Calculated properties

1. rhombohedral Cd5Zn2Se2Te5 [R3m, #160]: Stillinger-Weber (force field) volume 30.4 Å³/atom
2. tetragonal Fe2Pd9Bi [I4/mmm, #139], P = 2.5 GPa: PBEsol (remark: not the ground state) change in cell volume -1.321 %
3. orthorhombic CH4P2Se [P21212, #18], P = 0.5 GPa: HSE06+D3 calculated band gap Eg 1.69 eV
4. tetragonal Rh2CuAl3 [P4/mmm, #123]: PBEsol elastic modulus C33 246.2 GPa, elastic modulus C44 114.3 GPa, Hill-averaged Poisson ratio 0.282, longitudinal acoustic velocity (polycrystalline average) 6.390 km s⁻¹, speed of sound (shear waves, polycrystal) 3.521 km s⁻¹, Debye temperature (elastic) 496.0 K
5. monoclinic Au6In5 [C2/m, #12]: r²SCAN min. Au–1NN distance 2.751 Å, distance from Au to its farthest first-shell neighbor 3.643 Å
6. tetragonal In3P2As [I-4m2, #119]: AM05 volume 26.4 Å³/atom
7. monoclinic Mg2MnIBr5 [Cm, #8], ISPIN = 1: vdW-DF2 (remark: doubtful: it includes the strain energy of another functional's geometry) E − EFM (FM-initialized reference) 2758 meV per Mn atom
8. D019 V3Sn: HSE06 formation energy -0.14 eV/atom [observed: V3Sn (cubic, Pm-3n): formation enthalpy = -66.9 kJ/mol, or -0.173 eV/atom (298 K)]
9. monoclinic ordered Hf0.5Zr0.5SnO4 [Pm, #6]: PBEsol (remark: doubtful) mh* (harmonic average over directions) 5.491 m_0
10. orthorhombic ordered Ba0.5Ca0.5ZrO3 [Amm2, #38]: SCAN me* 0.74 m_0
11. trigonal Mn3Co3Ni4 [P3m1, #156]: MACE-MPA-0 (machine-learned potential) (remark: without LO-TO splitting) highest phonon wavenumber at q = 0 (without LO–TO splitting) 252 cm-1
12. monoclinic Ag2TiGaO4 [C2/m, #12]: HSE06 calculated band gap Eg 0.00 eV